Simulation summary

[PET-OMat-S (machine-learned potential)] SrInAlTe4 (space group P4/nbm): formation energy from the elements = -0.81 eV atom⁻¹
[r2SCAN meta-GGA] LaIr2GeP (space group P4/nmm): formation energy from the elements = -0.98 eV atom⁻¹
[OFR2] ZrSnSe4 (space group Imm2) (remark: doubtful: it includes the strain energy of another functional's geometry): formation energy from the elements = -0.89 eV atom⁻¹
[HSE06 hybrid DFT] HfTiV3Mo2 (space group C2/m): formation energy from the elements = 0.08 eV atom⁻¹
[rMS-RPBEl] Hf3N (space group P6_322): formation energy from the elements = -0.91 eV atom⁻¹
[optB88-vdW] MgSn4Se5 (space group C2/m) (remark: doubtful: it includes the strain energy of another functional's geometry): formation energy from the elements = -0.70 eV atom⁻¹
[HSE06 hybrid DFT] Zr2CrWTa4C8 (space group P-1): formation energy from the elements = -0.59 eV atom⁻¹
[DFT (PBEsol)] TiP4 (space group C2/c): formation energy from the elements = -0.49 eV atom⁻¹